Computed values

Rb2Sn4O7 (P-1) was studied in r²SCAN, where its formation energy equals -1.71 eV/atom.
monoclinic yttrium borate was studied in r²SCAN, where its hole mass (normal to the ab plane) equals 1.5 m_e, its hole mass (along b) equals 10 m_e and its hole mass (along a) equals 23 m_e.
Within r²SCAN, Zr4RhBi2 (I4/mcm) is found to have a field gradient Vzz (Bi) of 16.1 ×10²¹ V/m², a field gradient's asymmetry (Bi) of 0.48, a quadrupole coupling size (Bi) of 165 MHz and a highest NQR line (Bi) of 26.9 MHz.
Within r²SCAN, CaHfO3 (calcium hafnate) (Imma) is found to have a bulk modulus of 175 GPa.
Sc3Pt4In4 (Immm) was studied in r²SCAN, where its calculated band gap equals 0.00 eV.
Within r²SCAN, ordered TiSb0.5P0.5 (P63/mmc) is found to have an electrons per atom (filled shells, P 3p) of 3.9 and a band centre from the Fermi level (filled shells, P 3p) of -4.03 eV.
Within r²SCAN, CoRhIr6 (P4/mmm) is found to have a states at the Fermi level of 0.78 per eV per atom.
Y3CBi (Cmcm) was studied in r²SCAN, where its mean Bader basin volume (Y) equals 18.6 Å³, its mean Bader basin volume (C) equals 22.0 Å³ and its mean Bader basin volume (Bi) equals 43.8 Å³.
C32H16F12N6O4S8Zn (P-1) was studied in r2SCAN+rVV10, where its nearest neighbours (C–H) equals 1.08 Å, its nearest neighbours (C–O) equals 1.25 Å, its nearest neighbours (C–N) equals 1.30 Å, its nearest neighbours (C–C) equals 1.34 Å, its nearest neighbours (C–F) equals 1.34 Å and its nearest neighbours (C–S) equals 1.71 Å.
SiAsS3 (C2/m) was studied in r2SCAN+rVV10, where its bulk modulus equals 23 GPa.
RbEr2Cu3S5 (Cmcm) was studied in r²SCAN, where its elastic constant (C44) equals 29.4 GPa, its elastic constant (C55) equals 32.4 GPa and its elastic constant (C66) equals 38.1 GPa.
Within r²SCAN, RbCaBr3 (Pnma) is found to have a r2SCAN gap without the coupling of 5.49 eV.
Within r2SCAN+rVV10, La4BiSb2N2 (C2/m) is found to have a plasma frequency of 2.24 eV, a rms Fermi velocity of 5.45 ×10⁵ m/s, a resistivity times mean free path of 55.4 ×10⁻¹⁶ Ω m², a lowest plasma frequency of 0.31 eV, a highest plasma frequency of 3.76 eV and a resistivity times mean free path along best axis of 19.9 ×10⁻¹⁶ Ω m².
Within HSE06, Sr2NiTaO6 (Fm-3m) is found to have a sizes of the largest moments within atomic spheres (Ni) of 1.22 μB.
NaPuGe2Br8 (P-1) was studied in r2SCAN+U, where its magnetisation equals 0.15 T.
Within r2SCAN shifted to the HSE06 gap, Ca3(BO3)2 (calcium orthoborate) (R-3c) is found to have an onset of direct absorption at 1 per μm of 7.52 eV, a calculated onset above band gap of 0.77 eV, an onset of direct absorption at 10 per μm of 7.89 eV, a direct absorption at 589 nm of 0.00 per μm and an efficiency of an ideal solar cell 0.5 μm thick by direct absorption of 0.0 %.